Calculated properties

Formula; Space group; System; Theory; Remark; Result
freestanding Hf0.5Zr0.5O2 membrane with (010) faces and 3 cation layers, derived from the monoclinic P21/c polymorph; -; clean surfaces, Hf and Zr occupying alternate lattice planes; LDA on r2SCAN+rVV10 geometries; "not checked against measurements; it may have no barrier to the lower form; only metastable"; "surface energy per unit area (mean of both faces) 2.29 J m⁻²; ΔE vs. bulk monoclinic (P21/c) 1268.3 meV per cation; absolute value of the vacuum-level discontinuity across the film 0.38 eV"
NiSi (nickel monosilicide); Pnma; randomly distributed Pt_Ni substitutional defects, concentration 12% on the nickel sublattice, 6.2 per 100 sites overall; PBEsol; -; "d_min(Pt–Pt) 2.75 Å; smallest separation between any platinum atom and its nearest nickel neighbour 2.64 Å; smallest separation between any platinum atom and its nearest silicon neighbour 2.32 Å; d_min(Ni–Ni) 2.61 Å; smallest separation between any nickel atom and its nearest silicon neighbour 2.23 Å; d_min(Si–Si) 2.54 Å"
alpha-quartz SiO2; P3221; Ge on Si's site next to interstitial O, charge -1, spin 1/2, about C1 symmetry; PBEsol on HSE06 geometries; -; "total spin population on the Ge atoms -0.01 electrons; total spin population on the O atoms 1.02 electrons; total spin population on the Si atoms -0.01 electrons"
alpha-alumina; R-3c; Ca substituting for Al (CaAl), charge -1, atom: Al with 6 O at 1.90 to 1.93 Å, 2.9 Å from the defect; HSE06 ΔSCF on r2SCAN geometries; such values missed their lab check, which had only other elements; ΔBE(Al 2p) vs. defect-free bulk -0.60 eV
clean Ru(0001) surface; -; "reaction Ru(EtCp)(dmpd) → C14H19Ru* + H* (by C-H scission; Ru(EtCp)(dmpd) = (2,4-dimethylpentadienyl)(ethylcyclopentadienyl)ruthenium) at a full inhibitor layer of (dimethylamino)trimethylsilane (bound by SiMe3(NMe2) → SiC5H14N* + ½ H2; 1.9 per nm²), less one molecule per cell,, 1.57 nm² supercell, gas pressure 10 Pa"; transition-state theory on optB88-vdW//r2SCAN+rVV10; "not checked against measurements; an unconfirmed saddle; with estimated vibrations"; "common logarithm of the net per-site reaction rate in s⁻¹ at 150 °C, competition from other reactions ignored 4.2; common logarithm of the net per-site reaction rate in s⁻¹ at 250 °C, competition from other reactions ignored 4.1; common logarithm of the net per-site reaction rate in s⁻¹ at 350 °C, competition from other reactions ignored 4.1"
isolated N⁰–Lu⁰ atom pair; -; zero of energy at infinitely separated atoms, lowest electronic state obtained; scalar-relativistic ωB97M-V; not checked against measurements; "pair interaction energy at an interatomic distance of 1.1 Å 22.53 eV; pair interaction energy at an interatomic distance of 1.2 Å 11.86 eV; pair interaction energy at an interatomic distance of 1.3 Å 5.410 eV; pair interaction energy at an interatomic distance of 1.4 Å 1.453 eV; pair interaction energy at an interatomic distance of 1.5 Å -0.898 eV; pair interaction energy at an interatomic distance of 1.6 Å -2.239 eV"
amorphous InGaZnO4 of low density (5.24 g/cm³); -; "O atom (bonded to 1 In, 1 Ga and 1 Zn; 2.95 Å from the defect) at an O vacancy holding two H (charge 0; as two H on metals; the missing O was bonded to 2 Ga and 2 Zn; nearest metals Ga at 1.8 Å, Zn at 2.1 Å, Ga at 2.7 Å, Zn at 2.7 Å and Zn at 3.6 Å)"; r2SCAN; "not checked against measurements; a learned potential made the glass; includes a lasting rearrangement of the glass; with the core hole its sign may differ"; "O 1s binding energy shift without final-state effects, relative to the O average in the defect-free film -0.72 eV; initial-state O 1s core-level shift (CLS) from the same atom's binding energy in the pristine structure -0.38 eV"
gaseous RhMeCl; -; name: chloro(methyl)rhodium; binary-encounter-Bethe (BEB) theory on Hartree-Fock orbitals with an ωB97M-V threshold; "not checked against measurements; Hartree-Fock's electronic state may differ from DFT's"; "Maxwell-averaged electron ionisation rate coefficient ⟨σv⟩ at T_e = 2 eV 4.1e-16 m³/s; Maxwell-averaged electron ionisation rate coefficient ⟨σv⟩ at T_e = 3 eV 3e-15 m³/s; Maxwell-averaged electron ionisation rate coefficient ⟨σv⟩ at T_e = 5 eV 1.8e-14 m³/s; Maxwell-averaged electron ionisation rate coefficient ⟨σv⟩ at T_e = 10 eV 8.8e-14 m³/s"
clean C54-TiSi2(001); -; Mg atom (bonded to 7 C, and to 2 Si and Ti of the surface) of intact adsorbed MgCp2, surface concentration Γ = 0.64 nm⁻²; r2SCAN ΔSCF on r2SCAN+rVV10 geometries; "not checked against measurements; the thin slab distorts; the surface is metastable, as it has a lower form; partly dissociated, with a bond stretched by over 18%"; "core-level Mg 2p3/2 binding-energy shift (relative to Mg bonded to 10 C in gaseous MgCp2, after adding the adsorbate-free surface's work function) -2.03 eV; initial-state part of the Mg 2p3/2 shift (relative to Mg bonded to 10 C in gaseous MgCp2, after adding the adsorbate-free surface's work function) 0.58 eV; final-state (screening) part of the Mg 2p3/2 shift (relative to Mg bonded to 10 C in gaseous MgCp2, after adding the adsorbate-free surface's work function) -2.61 eV"
isolated Rb⁰–Lu⁰ atom pair; -; zero of energy at infinitely separated atoms, lowest electronic state obtained; scalar-relativistic MP2; not checked against measurements; "pair interaction energy at an interatomic distance of 0.45 Å 4315.0 eV; pair interaction energy at an interatomic distance of 0.5 Å 3103.7 eV; pair interaction energy at an interatomic distance of 0.6 Å 1623.8 eV; pair interaction energy at an interatomic distance of 0.7 Å 908.3 eV; pair interaction energy at an interatomic distance of 0.8 Å 544.2 eV; pair interaction energy at an interatomic distance of 0.9 Å 339.3 eV"
an isolated pair of neutral Ru atoms; -; lowest electronic state found, classical scattering by the repulsive part of the potential, by centre-of-mass energy; scalar-relativistic LDA; not checked against measurements; "momentum transfer cross-section σ_mt at a collision energy of 100 eV 4.36 Å²; momentum transfer cross-section σ_mt at a collision energy of 300 eV 2.98 Å²; momentum transfer cross-section σ_mt at a collision energy of 1000 eV 1.78 Å²; momentum transfer cross-section σ_mt at a collision energy of 3000 eV 0.965 Å²"
aqueous cleavage of the Si-Cl bond of Si(OSiH3)2(OH)-Cl (a cluster model of SiO2 with leftover Cl) by water (helped by HF); -; 3 added explicit waters, c(etchant) = 1 mol/L, along the associative path; B3LYP-D4/C-PCM; this method missed its lab check; ΔG(lower → upper point) at T = 25 °C using the barrier-determining pair from ωB97M-V 56.0 kJ mol⁻¹
beta-Ga2O3; C2/m; Ge on Ga's site next to a vacancy of Ga, charge 0, spin 1, on the Ga site with 4 O at a mean 1.84 Å and the Ga site with 4 O at a mean 1.84 Å, about C2h symmetry, nucleus: Ga with 6 O at 1.92 to 2.08 Å, 1.98 Å from the atom with the most spin, mean of 4 alike; PBEsol on HSE06 geometries; the isotropic part lacks core polarization; "⁶⁹Ga isotropic hyperfine coupling -47.5 MHz; b(⁶⁹Ga) (axial hf term, A∥ = a + 2b) -0.16 MHz"
a-In–Ga–Zn–O with cation ratio In:Ga:Zn = 2:1:1; -; Zn atom (bonded to 4 O at 1.93 to 2.02 Å), defect-free quenched configuration #5; r2SCAN; "such values missed their lab check; a learned potential made the glass"; "⁶⁷Zn quadrupole coupling constant (C_Q) -18.0 MHz; quadrupolar asymmetry parameter η_Q 0.39"
the reaction MoO2I2* + Zn* → MoO2I* + ZnI* on Mo(110); -; -; optB88-vdW//rev-vdW-DF2; "the same calculation in rev-vdW-DF2 missed its lab check; the barrier may be too low, as DFT didn't follow the whole path"; activation energy E_a (reference: reactants adsorbed separately) 1.03 eV
monoclinic hafnium oxide; -; F substituting for O (FO), three-coordinate oxygen site, charge state -1, defect density 1 × 10^20 cm^-3, without electron-phonon scattering; r2SCAN + T-matrix and Boltzmann transport; "this method missed its lab check on dopants that give free carriers; the defect's scattering is probably a little low; the change in the bonds probably reaches beyond the atoms calculated; the host's anharmonic force constants fit less well than usual; sensitive to a small gap between the defect's levels"; "mean phonon-defect scattering rate τ⁻¹ at a frequency of 1.5 THz 2.5 ns⁻¹; mean phonon-defect scattering rate τ⁻¹ at a frequency of 2 THz 9.5 ns⁻¹; mean phonon-defect scattering rate τ⁻¹ at a frequency of 3 THz 66 ns⁻¹; mean phonon-defect scattering rate τ⁻¹ at a frequency of 4 THz 75 ns⁻¹; mean phonon-defect scattering rate τ⁻¹ at a frequency of 6 THz 72 ns⁻¹; mean phonon-defect scattering rate τ⁻¹ at a frequency of 8 THz 84 ns⁻¹"
a-In–Ga–Zn–O with cation ratio In:Ga:Zn = 1:3:6; -; "O atom (of a hydroxyl; neighbours Zn at 2.04 Å (which has 5 O), Zn at 2.09 Å (4 O), In at 2.15 Å (6 O); H at 1.028 Å; 1.03 Å from the defect) at interstitial H (charge +1; as a hydroxyl; nearest metals Zn at 2.5 Å, Zn at 2.7 Å, In at 2.7 Å, Zn at 2.7 Å and Ga at 2.8 Å), broadened by 1 eV, energy scale aligned to the experimental peak of ZnO"; r2SCAN with a full core hole; "not checked against measurements; a learned potential made the glass; includes a lasting rearrangement of the glass"; O K-edge XAS cross section at the maximum of the sole peak 1.69 Mb
AlN (aluminum nitride); F-43m; Al-site In at the (111) ISF, defect charge of 0; HSE06 on r2SCAN geometries (VASP); not checked against measurements; "E_seg at the site nearest the fault plane, negative for binding 0.149 eV; E_seg at the most stable site near the fault, negative for binding -0.004 eV"
Mo3Al; Pm-3n; freestanding 0.79-nm-diameter nanowire oriented along the [100] direction, wire stoichiometry Al4Mo12, 16 atoms in the 1D unit cell, temperature 300 K, axial current flow; r2SCAN; "not checked against measurements; magnetic here, unlike the bulk, perhaps spuriously; another spin state competes"; "ballistic conductance for a Fermi level shift of -0.2 eV 6.55 G₀; ballistic conductance for a Fermi level shift of -0.1 eV 5.40 G₀; ballistic conductance for a Fermi level shift of +0.1 eV 5.56 G₀; ballistic conductance for a Fermi level shift of +0.2 eV 5.54 G₀"
(100) surface of β-ZrF4 with one ZrF4 unit added; -; reaction Zr* + 4 F* + C2H6(g) → ZrF3(C2H5)(g) + HF(g) at the added Zr atom (originally bonded to 6 F), 1.54 nm² surface cell; rev-vdW-DF2//r2SCAN+rVV10; r2SCAN+rVV10 missed its lab check on which materials etch; net reaction energy per atom removed 3.72 eV
gas-phase reaction Mo(NtBu)2F2 → Mo(NtBu)2F + F; -; -; CCSD(T)//PBE0-D3(BJ); -; bond dissociation enthalpy at 298 K 519.7 kJ mol⁻¹
clean Ir(111) surface; -; "surface Ir atom (bonded to H and 9 Ir; 0.1 Å above the adsorbate-free surface's top heavy atom; one of 2 alike) beside the adsorbed product of the step H2 → H* + H* (H2 dissociates at a bond to H), surface concentration Γ = 0.98 nm⁻²"; RPBE ΔSCF on r2SCAN+rVV10 geometries; the product may have lower forms; "E_B(Ir 4f7/2) (E_F = 0, calibrated to one experimental line) 60.54 eV; Ir 4f7/2 chemical shift referenced to the substrate's own Ir 4f7/2 line -0.27 eV"
zinc blende GeSi; -; Au substituting for Si (AuSi), ordered structure, -1 charge state, defect concentration 1×10²⁰ cm⁻³, electron-phonon scattering neglected; r2SCAN + T-matrix and Boltzmann transport; "this method missed its lab check on dopants that give free carriers; rough, as its electronic state depends on the k-points; the real, disordered material conducts heat much less well; sensitive to a small gap between the defect's levels"; "mode-averaged phonon-defect scattering rate at 0.5 THz with only the interatomic force constants (IFCs) perturbed 0.13 ns⁻¹; mode-averaged phonon-defect scattering rate at 1 THz with only the interatomic force constants (IFCs) perturbed 2.9 ns⁻¹; mode-averaged phonon-defect scattering rate at 1.5 THz with only the interatomic force constants (IFCs) perturbed 35 ns⁻¹; mode-averaged phonon-defect scattering rate at 2 THz with only the interatomic force constants (IFCs) perturbed 200 ns⁻¹; mode-averaged phonon-defect scattering rate at 3 THz with only the interatomic force constants (IFCs) perturbed 110 ns⁻¹; mode-averaged phonon-defect scattering rate at 4 THz with only the interatomic force constants (IFCs) perturbed 76 ns⁻¹"
w-Ga0.75Sc0.25N:Gd with Gd at 8.33% of cation sites; -; zero pressure, one Ga32Sc12Gd4N48 SQS, single-domain state; r2SCAN+rVV10; this method missed its lab check; "piezoelectric strain coefficient d33 13.9 pm/V; piezoelectric strain coefficient d31 -5.4 pm/V; piezoelectric strain coefficient d15 -4.1 pm/V; substrate-clamped piezoelectric response d33,f along c 8.22 pm/V"